DFT results

ordered CaSe0.25Te0.75 (R3m) by DFT (PBEsol) (remark: without LO-TO splitting) -> highest zone-center phonon 233 cm⁻¹
PtZnLa2O6 (R-3) by DFT (r2SCAN) (remark: without LO-TO splitting) -> highest zone-center phonon 662 cm⁻¹
CdLiKO2 (P3m1) by MACE-MPA-0 (machine-learned potential) (remark: without LO-TO splitting) -> highest zone-center phonon 474 cm⁻¹
NbSrNO2 (I4cm), -1% uniaxial strain along [110] by SevenNet-l3i5+D3(BJ) (machine-learned potential) (remark: without LO-TO splitting) -> highest zone-center phonon 892 cm⁻¹